Computed values

With PBEsol, we obtain for a (101̄0) slab of CdCo₂F₆ (No. 162) (4.5 Å thick film) an electron affinity (EA) of 4.78 eV.

Calculations on a two-dimensional crystal of ordered BiOBr₀.₅I₀.₅ (No. 99) (number of layers: 1) with LDA (remark: doubtful) yield an electron affinity (EA) of 5.17 eV.